First-principles data

When the vapor-phase conversion of GaH2(C2H5) and BH3 into GaH3 and BH2CH2CH3 by exchange of ligands is calculated with ωB97X-D3(BJ), the r_Ga–H (new bond in product 1) is 1.57 Å, the Ga–H Mayer bond order in the first product (new bond) is 0.96, the net atomic charge of Ga in the first product by Hirshfeld partitioning is 0.40 e, the B-C distance (new bond, second product) is 1.56 Å, the Mayer bond order between the newly bonded B and C atoms in the second product is 1.10 and the Hirshfeld charge at the B center of the second product is 0.17 e.